| Compound | Symmetry | Theory | Formation energy per atom [eV per atom] |
|---|---|---|---|
| TaNb5N6 | P-62m | r²SCAN | -1.34 |
| CuGaSSe | P3m1 | PBE | -0.40 |